Computed values

PET-MAD-S 1.6 (machine-learned potential) predicts that RbBr3 in I4/mmm has a ΔH_f of -0.9 eV per atom. As measured, RbBr3 (Pnma) has a formation enthalpy of -100 kcal/mol, or -1.084 eV/atom (298 K).
WC gives rock-salt LiH (uniaxially strained by +1.6% along [111], zero transverse strain) a calculated lowest direct band-gap energy E_dir of 2.824 eV.
EAM (force field) predicts that epsilon-Fe has a min. optical phonon freq. at Γ (imag. as negative) of 107.9 cm-1.
DFT (LDA) predicts that fluorite-type CoSi2 in Fm-3m has an elastic stiffness c44 of 96.75 GPa. In experiments on it, the C44 is 84 GPa (single crystal, 298 K, ultrasonic).
DFT-PBE gives CsTiBr3 in P63/mmc (+2% uniaxial strain along [1-100]) a mean transverse normal strain of -0.447 %.
DFT-HSE06 gives ordered Hf0.25Ti0.75O2 in C222 (biaxial ε_∥ = -2%, (001) plane) a calculated electronic band gap of 3.7 eV.
DFT-PBE predicts that GaAl2P3 in P3m1 has a mean atomic volume of 21 Å³ per atom.
DFT-PBE gives Ge2CO6 in C222 an average electron effective mass of 0.48 m_0.
Stillinger-Weber (force field) gives Zn5S3Se2 in R3m a mean atomic volume of 21 Å³ per atom.
PET-MAD-S 1.6 (machine-learned potential) predicts that CdRuP2 in R3m has an elastic stiffness c11 of 122.9 GPa, an elastic stiffness c12 of 112.5 GPa, an elastic stiffness c13 of 54.47 GPa, an elastic stiffness c33 of 145.7 GPa and an elastic stiffness c44 of 1.86 GPa.
DFT-PBEsol gives FeCoNi2 in R-3m a total magnetic moment per atom of 1.3 μB per atom.
DFT-PBE predicts that Pb2TiSnO6 in Fm-3m (+1% uniaxial strain along [110]) has a mean atomic volume of 13 Å³ per atom.
r2SCAN+rVV10 predicts that GaV2N in P63/mmc (ε_[0001] = +1%, uniaxial) has a density of states N(E) averaged over approximately E_F ± 0.2 eV of 0.748 states/eV per atom.
r2SCAN+D3(BJ) predicts that TiNbS4 in P-3m1 has a crystal density of 3.904 g/cm^3, a nearest-neighbor distance averaged over all atoms of 2.443 Å, a lattice parameter along the a axis of 3.385 Å, a length of lattice vector c of 11.54 Å and an average Ti-site bond length (6 nearest neighbors) of 2.412 Å.
PBE+U gives ErEu2Rh in Pnma a lattice parameter along the a axis of 7.561 Å, a unit cell dimension b of 9.922 Å and a length of lattice vector c of 6.702 Å.
PW91 predicts that YInAs4Al2N8 in Cm (remark: doubtful: it includes the strain energy of another functional's geometry) has a ΔH_f of -0.1 eV per atom.